Simulation summary

| crystal | case | method | remark | result |
|---|---|---|---|---|
| non-crystalline In0.1429Ga0.1429Zn0.1429O0.5714 | chromium atom occupying an indium site (Cr_In), mean of the individual site values | DFT-HSE06 | this method missed its lab check; a learned potential made the glass | vertical level below conduction band (charge +3 to +2) 0.96 eV |
| amorphous SrTiO3 | interstitial C, mean over sites | DFT-HSE06 | this method missed its lab check; a learned potential made the glass; only 3 of 6 sites gave a value | vertical level below conduction band (charge +1 to 0) 0.24 eV |